HISS gives oxygen vacancy with incorporated hydrogen near the interface of amorphous SiO<sub>2</sub> on amorphous InGaZnO<sub>4</sub>, model 2 (1.7 Å from interface 1 on the amorphous SiO<sub>2</sub> side) (remark: one site in one model; includes a wider rearrangement of the stack; its depth differs with its charge; not checked against measurements) a binding energy E<sub>b</sub> referenced to an isolated H atom, positive for a bound state, for the Fermi level at the conduction band minimum of amorphous InGaZnO<sub>4</sub> of 3.43 eV.
ωB97M(2)//PBE0-D3(BJ) gives gaseous ZrH2 (remark: a ground state's spin is unsure) a ΔE(BS singlet − triplet) of 13.0 kJ mol⁻¹.
scalar-relativistic PBE0 predicts that the Cr + Te system (two neutral atoms in free space) (spin-polarized (unrestricted), lowest state found) (remark: unlike r2SCAN's) has a net number of unpaired electrons at 0.3 Å of 2.
r²SCAN+rVV10 predicts that magnesium-doped tetragonal Hf<sub>0.5</sub>Zr<sub>0.5</sub>O<sub>2</sub> (space group P42/nmc) with Mg on 3.12% of its cation sites and compensating vacancies on 1.56% of its O sites (no applied stress, one SQS realization with cell contents Zr<sub>16</sub>Hf<sub>15</sub>MgO<sub>63</sub>) has a V per cation of 33.17 Å^3.
HSE06+D3(BJ)//r²SCAN+rVV10 gives Pt_4 cluster on 1L-WS<sub>2</sub> (lowest-energy isomer identified, without surface reaction) (remark: the same calculation in r2SCAN+rVV10 missed its lab check) a binding energy per atom relative to isolated adatoms (positive = bound) of 0.95 eV, an E<sub>b</sub> = (E<sub>slab</sub> + n E<sub>atom</sub> − E<sub>cluster</sub>/slab)/n of 3.67 eV and a dissociation energy into adsorbed 2-atom and 2-atom clusters of 2.99 eV.
r²SCAN on r²SCAN+rVV10 geometries predicts that a Ta atom (bonded to 5 Cl, and to O of the surface) of intact adsorbed TaCl5 on OH- and H-passivated Si(100)-2×1 (one of each per dimer, OH lining one side of the row and H the other) (adsorbed at an areal density of 0.85/nm²) (remark: less sure, as electrons probably drifted into a level that the hole pulls down) has an atoms-in-molecules (AIM) charge on Ta with the core vacancy present and its charge counted of 2.22 e and an adsorbate Bader electron gain in the core-hole state (overstates charge transfer) of 0.57.
r²SCAN+rVV10 gives the reaction O-WF5* + GeH4 → O-WHF4* + GeH3F (ligand swap with a co-reactant; following O-H* + WF6 → O-WF5* + HF; the grafted W is bonded to one O of the surface) on α-cristobalite SiO<sub>2</sub>(101) with 4.9 single Si-OH groups per nm² (1.63 nm² surface cell) a Bader charge on the reacting W atom in the transition state of 3.27 e, a Bader charge on the reacting F atom in the transition state of -0.70 e, a Bader charge on the reacting Ge atom in the transition state of 1.57 e and a Bader charge on the reacting H atom in the transition state of -0.36 e.
ωB97M-V/SMD//B3LYP-D4 predicts that the first transition state in the aqueous cleavage of the Si-O bond of Si(NHSiH3)(OSiH3)(OH)-OSiH3 (a cluster model of silicon oxynitride) by water (3 further explicit waters, in pure water, associative path; at this point: Si-O forms) has a Si-O WBO (bond to leaving group) of 0.69, an IAO partial charge of the central Si of 1.84 e, a leaving-oxygen IAO charge of -1.01 e and a Wiberg index of the developing Si···O bond of 0.23.